compound  symmetry  method  result
SnTiScC  #164  r²SCAN  Sn 5p orbital occupancy per atom 2.9; occupied Sn 5p band centre relative to EF -3.00 eV; C 2p orbital occupancy per atom 3.4; occupied C 2p band centre relative to EF -2.91 eV
Sn4IrNi2  #12  r²SCAN  Sn 5p orbital occupancy per atom 2.6; occupied Sn 5p band centre relative to EF -3.64 eV